[GGA-PBEsol] H-terminated Si(110) (apart from the reaction site), band of the Si-H stretch of SiH bonded to two Cl and Ge (one mode per cell) at the reacting site after the step SiH2Cl2(g) → SiHCl2* + H* (at two bonded surface atoms (bare Ge and bare Ge)), slab model with a cell area of 1.3 nm² (remark: the product may have lower forms): mean length of the stretching bonds = 1.492 Å
[rev-vdW-DF2] Q³ α-cristobalite SiO2(101) surface (4.9 SiOH nm⁻²), band of the O-H stretch of OH bonded to Si (2 modes per cell) at the reacting site before the step O-H* + SiMe2(NMe2)2 → O-SiMe2(NMe2)* + HNMe2, slab model with a cell area of 1.6 nm²: mean length of the stretching bonds = 0.976 Å